1. GaAs, Ga$_{As}$-v$_{As}$, total magnetization (μB): 1 for q = 0, 0 for q = -1, metastable minimum for q = -1: r2SCAN meta-GGA (remark: from an extrapolated curve; such barriers missed their lab check, and real ones can be far lower) hole capture barrier E$_{b}$ (classical, CCD, initial charge state q = -1) 0.11 eV
2. bixbyite In$_{2}$O$_{3}$, Ag$_{In}$ center, 6-fold O-coordinated In site, mean distance 2.18 Å, total magnetic moment 1 μB for q = +1 and 0 μB for q = 0, metastable configuration for q = 0: r2SCAN meta-GGA (remark: a lower electronic state was found; the host also self-traps holes; from an extrapolated curve; such barriers missed their lab check, and real ones can be far lower) hole capture barrier E$_{b}$ (classical, CCD, initial charge state q = 0) 0.00 eV
3. monoclinic ZrO2 [P21/c], interstitial O, net spin 1 μB at charge -1 and 0 μB at charge -2: DD-r²SCAN (remark: one charge is never the lowest (negative U); the host also self-traps holes; from an extrapolated curve; such barriers missed their lab check, and real ones can be far lower) hole capture barrier E$_{b}$ (classical, CCD, initial charge state q = -2) 0.16 eV
4. 4H-SiC [#186], Ge$_{Si}$-Mg$_{Si}$, hk configuration on Si sites, total magnetic moment 2 μ_B for q = 0 and 1 μ_B for q = -1: r2SCAN meta-GGA (remark: the pair isn't bound at some charges; such barriers missed their lab check, and real ones can be far lower) hole capture barrier E$_{b}$ (classical, CCD, initial charge state q = -1) 0.12 eV, Marcus barrier for valence-band hole capture by the -1 charge state 0.07 eV
5. baddeleyite-type HfO$_{2}$, In$_{Hf}$-Lu$_{Hf}$, spin magnetic moments of 0 and 1 μB in charge states 0 and -1, respectively: DD-r²SCAN (remark: one charge is never the lowest (negative U); the carrier changes its orbital on the way; one vibration describes it poorly; from an extrapolated curve; such barriers missed their lab check, and real ones can be far lower) classical electron capture barrier at charge 0 from the configuration coordinate diagram 0.01 eV, ΔE$_{b}$ for e⁻ capture (Marcus), initial charge state 0 0.09 eV
6. rutile GeO$_{2}$ [#136], Fe$_{Ge}$ center, total magnetization (μB): 4 for q = 0, 5 for q = -1, metastable minimum for q = 0: HSE06 hybrid DFT (remark: such barriers missed their lab check, and real ones can be far lower) classical electron capture barrier at charge 0 from the configuration coordinate diagram 0.47 eV, ΔE$_{b}$ for e⁻ capture (Marcus), initial charge state 0 0.70 eV, Marcus barrier for valence-band hole capture by the -1 charge state 0.00 eV
7. alpha-Al$_{2}$O$_{3}$ [#167], Ta$_{Al}$ center, total magnetization (μB): 1 for q = -3, 0 for q = -4, metastable minimum for q = -4: DD-r²SCAN (remark: one charge is never the lowest (negative U); such barriers missed their lab check, and real ones can be far lower) classical electron capture barrier at charge -3 from the configuration coordinate diagram 0.04 eV, ΔE$_{b}$ for e⁻ capture (Marcus), initial charge state -3 0.04 eV
8. monoclinic InGaZnO$_{4}$ [#10], v$_{Zn}$ center, ordered cations, spin moment of 0 μB in the 0 charge state and 1 μB in the -1 charge state, with the 0 state in a metastable geometry: HSE06 hybrid DFT (remark: one charge is never the lowest (negative U); may be a broken-symmetry spin state; the carrier's state changes on the way, so the curve is extrapolated; the carrier changes its orbital on the way; from an extrapolated curve; such barriers missed their lab check, and real ones can be far lower) classical electron capture barrier at charge 0 from the configuration coordinate diagram 0.46 eV, ΔE$_{b}$ for e⁻ capture (Marcus), initial charge state 0 0.51 eV
9. GaN, Ca$_{Ga}$-P$_{N}$, total magnetization (μB): 0 for q = +3, 1 for q = +2, metastable minimum for q = +3: DD-r²SCAN (remark: it has rearranged away from the named sites; one charge is never the lowest (negative U); the same atoms are lower as another defect; such barriers missed their lab check, and real ones can be far lower) hole capture barrier E$_{b}$ (classical, CCD, initial charge state q = +2) 0.03 eV, Marcus barrier for valence-band hole capture by the +2 charge state 0.03 eV
10. diamond cubic Si [Fd-3m], Zn on Si's site next to interstitial O, net spin 1 μB at charge -1 and 0 μB at charge -2: HSE06 hybrid DFT (remark: the pair isn't bound at some charges; one vibration describes it poorly; such barriers missed their lab check, and real ones can be far lower) classical electron capture barrier at charge -1 from the configuration coordinate diagram 0.06 eV, ΔE$_{b}$ for e⁻ capture (Marcus), initial charge state -1 0.02 eV, Marcus barrier for valence-band hole capture by the -2 charge state 0.33 eV
11. α-quartz SiO$_{2}$ [#154], C$_{O}$-Li$_{i}$, spin magnetic moments of 1 and 0 μB in charge states 0 and -1, respectively: HSE06 hybrid DFT (remark: such barriers missed their lab check, and real ones can be far lower) classical electron capture barrier at charge 0 from the configuration coordinate diagram 1.03 eV, ΔE$_{b}$ for e⁻ capture (Marcus), initial charge state 0 1.07 eV, Marcus barrier for valence-band hole capture by the -1 charge state 2.00 eV
12. rutile TiO2 [P42/mnm], Ru on Ti's site, net spin 2 μB at charge 0 and 1 μB at charge -1: r2SCAN meta-GGA (remark: depends on the cell's size; the host also self-traps holes; such barriers missed their lab check, and real ones can be far lower) hole capture barrier E$_{b}$ (classical, CCD, initial charge state q = -1) 0.40 eV, Marcus barrier for valence-band hole capture by the -1 charge state 0.44 eV
13. GaP, Cl$_{P}$ center, spin magnetic moments of 0 and 1 μB in charge states +2 and +1, respectively: HISS (remark: one charge is never the lowest (negative U); such barriers missed their lab check, and real ones can be far lower) classical electron capture barrier at charge +2 from the configuration coordinate diagram 2.10 eV, ΔE$_{b}$ for e⁻ capture (Marcus), initial charge state +2 1.43 eV
14. cubic Y$_{2}$O$_{3}$ [#206], Sb$_{Y}$ center, 6-coordinate Y site, mean Y–O bond length 2.28 Å, spin-only moments 0 μB (charge -2) and 1 μB (charge -3): DD-r²SCAN (remark: a lower electronic state was found; it has rearranged away from the named sites; one charge is never the lowest (negative U); one vibration describes it poorly; such barriers missed their lab check, and real ones can be far lower) classical electron capture barrier at charge -2 from the configuration coordinate diagram 0.29 eV
15. A-La$_{2}$O$_{3}$, Cr$_{La}$ center, spin magnetic moments of 3 and 4 μB in charge states 0 and -1, respectively: r2SCAN meta-GGA (remark: the carrier changes its orbital on the way; one vibration describes it poorly; from an extrapolated curve; such barriers missed their lab check, and real ones can be far lower) classical electron capture barrier at charge 0 from the configuration coordinate diagram 0.00 eV
16. HfZrO4 [Pc], Ag on Hf's site, net spin 0 μB at charge -1 and 1 μB at charge -2: DD-r²SCAN (remark: such barriers missed their lab check, and real ones can be far lower) classical electron capture barrier at charge -1 from the configuration coordinate diagram 1.92 eV, ΔE$_{b}$ for e⁻ capture (Marcus), initial charge state -1 2.36 eV
17. beta-Si$_{3}$N$_{4}$, Tc$_{Si}$ center, total magnetization (μB): 1 for q = -2, 0 for q = -3, metastable minimum for q = -2: r2SCAN meta-GGA (remark: one charge is never the lowest (negative U); from an extrapolated curve; such barriers missed their lab check, and real ones can be far lower) hole capture barrier E$_{b}$ (classical, CCD, initial charge state q = -3) 2.33 eV
18. 2H-MoS$_{2}$ [#194], N$_{S}$ center, spin magnetic moments of 1 and 0 μB in charge states 0 and -1, respectively: HSE06 hybrid DFT (remark: from an extrapolated curve; such barriers missed their lab check, and real ones can be far lower) hole capture barrier E$_{b}$ (classical, CCD, initial charge state q = -1) 0.45 eV
19. beta-Ga$_{2}$O$_{3}$ [#12], S$_{O}$-v$_{Ga}$, occupying the Ga(4 O, mean 1.84 Å) and O(4 Ga, mean 2.01 Å) sites, net magnetization 1 μB in charge state +2 and 0 μB in charge state +1, metastable configuration in charge states +2 and +1: HISS (remark: it has rearranged away from the named sites; one charge is never the lowest (negative U); the same atoms are lower as another defect; the host also self-traps holes; such barriers missed their lab check, and real ones can be far lower) hole capture barrier E$_{b}$ (classical, CCD, initial charge state q = +1) 0.21 eV, Marcus barrier for valence-band hole capture by the +1 charge state 0.14 eV
20. antiferrodistortive SrTiO$_{3}$, Cr$_{Ti}$ center, spin magnetic moments of 1 and 2 μB in charge states +1 and 0, respectively: HISS (remark: the carrier changes its orbital on the way; depends on the cell's size; may include a distortion of the host itself; from an extrapolated curve; such barriers missed their lab check, and real ones can be far lower) hole capture barrier E$_{b}$ (classical, CCD, initial charge state q = 0) 0.03 eV
21. AlN, Au$_{Al}$ center, spin magnetic moments of 3 and 2 μB in charge states +1 and 0, respectively: HSE06 hybrid DFT (remark: such barriers missed their lab check, and real ones can be far lower) hole capture barrier E$_{b}$ (classical, CCD, initial charge state q = 0) 0.20 eV, Marcus barrier for valence-band hole capture by the 0 charge state 0.20 eV
22. rutile SnO$_{2}$ [#136], Si$_{Sn}$ center, spin magnetic moments of 1 and 0 μB in charge states +1 and 0, respectively: HISS (remark: the carrier changes its orbital on the way; such barriers missed their lab check, and real ones can be far lower) classical electron capture barrier at charge +1 from the configuration coordinate diagram 0.40 eV, ΔE$_{b}$ for e⁻ capture (Marcus), initial charge state +1 0.32 eV, Marcus barrier for valence-band hole capture by the 0 charge state 0.02 eV
23. h-BN [P63/mmc], B on N's site, net spin 1 μB at charge +1 and 0 μB at charge 0: r2SCAN meta-GGA (remark: one vibration describes it poorly; such barriers missed their lab check, and real ones can be far lower) hole capture barrier E$_{b}$ (classical, CCD, initial charge state q = 0) 0.14 eV